Computed values

We ran r2SCAN+rVV10 on hexagonal La(0001) on scheelite-type CaZnF4(112) and found that its shortest film–substrate distance is 2.53 Å and its interface dipole is 0.281 eV.
We ran r2SCAN+rVV10 on cubic RuAl(100) on orthorhombic K2PtS2(011) and found that its shortest film–substrate distance is 2.30 Å and its interface dipole is 2.90 eV.
When C40 NbGe2(10-11) on rhombohedral Al2O3(01-12), lattice match 4 is calculated with r2SCAN+rVV10, the shortest film–substrate distance is 1.97 Å and the interface dipole is 0.741 eV.
When hexagonal Nd(0001) on rhombohedral InGaZnO4(11-20) is calculated with r2SCAN+rVV10, the shortest film–substrate distance is 2.24 Å and the interface dipole is -0.667 eV.
When P-421c Pd4Se(100) on Pm-3m LaAlO3(110) is calculated with r2SCAN+rVV10, the shortest film–substrate distance is 2.11 Å and the interface dipole is 0.704 eV.
We ran r2SCAN+rVV10 on Pm-3m NdCd(111) on R3m Sb2TeSe2(0001) and found that its shortest film–substrate distance is 2.88 Å.
We ran r2SCAN+rVV10 on P-3m1 Sb2Te(0001) on P-4m2 Ga2AsP(100) [zincblende (110)] and found that its shortest film–substrate distance is 2.77 Å and its interface dipole is -0.227 eV.
We ran r2SCAN+rVV10 on bcc K(110) on cubic K2Pt(111), lattice match 2 and found that its shortest film–substrate distance is 3.30 Å and its interface dipole is 1.05 eV.
We ran r2SCAN+rVV10 on bcc Nb(110) on orthorhombic CuSbS2(001) and found that its shortest film–substrate distance is 2.40 Å and its interface dipole is -0.417 eV.
We ran r2SCAN+rVV10 on hexagonal ZrB2(10-11) on chalcopyrite AgGaTe2(110) and found that its shortest film–substrate distance is 2.07 Å and its interface dipole is -0.227 eV.
We ran r2SCAN+rVV10 on cubic TaIr3(110) on rhombohedral B6P(01-12) and found that its shortest film–substrate distance is 2.01 Å and its interface dipole is -0.0612 eV.
We ran r2SCAN+rVV10 on P3121 BiPO4(10-10) on I41/amd YVO4(100) and found that its shortest film–substrate distance is 2.23 Å.
We ran r2SCAN+rVV10 on cubic MgAu(111) on tetragonal BaWO4(001) and found that its shortest film–substrate distance is 1.96 Å and its interface dipole is 0.548 eV.
We ran r2SCAN+rVV10 on tetragonal SnF4(001) on tetragonal Si3Ge(110) [diamond structure (100)] and found that its shortest film–substrate distance is 1.58 Å and its interface dipole is 2.91 eV.
When tetragonal TaP(101) on hexagonal WSe2(0001) is calculated with r2SCAN+rVV10, the shortest film–substrate distance is 2.94 Å and the interface dipole is 0.337 eV.
We ran r2SCAN+rVV10 on B2 TbMg(111) on monoclinic CaGa4O7(100) and found that its shortest film–substrate distance is 2.04 Å and its interface dipole is -0.942 eV.
When monoclinic Nb6C5(11-1) on half-Heusler LiAlGe(110) is calculated with r2SCAN+rVV10, the shortest film–substrate distance is 2.08 Å and the interface dipole is -0.195 eV.
When orthorhombic Ag3Sn(001) on monoclinic NbAs2(001), lattice match 2 is calculated with r2SCAN+rVV10, the shortest film–substrate distance is 2.68 Å and the Φ(film) − Φ(substrate) is 0.409 eV.
We ran r2SCAN+rVV10 on tetragonal Sr2Nb5O9(001) on tetragonal AlGaAs2(100) [zincblende (110)] and found that its shortest film–substrate distance is 1.81 Å and its interface dipole is -2.54 eV.
We ran r2SCAN+rVV10 on Im-3m Nb(110) on R-3m Sb2Te2Se(0001) and found that its shortest film–substrate distance is 2.71 Å and its interface dipole is 0.548 eV.
When hexagonal Mg(0001) on rhombohedral NaYS2(0001), lattice match 4 is calculated with r2SCAN+rVV10, the shortest film–substrate distance is 2.57 Å and the interface dipole is 2.14 eV.
When cubic ScPt(110) on orthorhombic BaSiO3(001), lattice match 2 is calculated with r2SCAN+rVV10, the shortest film–substrate distance is 2.10 Å and the interface dipole is 2.82 eV.
We ran r2SCAN+rVV10 on AlB2-type ThNi2(10-11) on SiC(110) (F-43m) and found that its shortest film–substrate distance is 2.03 Å and its interface dipole is -1.87 eV.
We ran r2SCAN+rVV10 on orthorhombic Ta3N5(001) on orthorhombic BaAu2P4(111) and found that its shortest film–substrate distance is 1.69 Å and its interface dipole is -0.240 eV.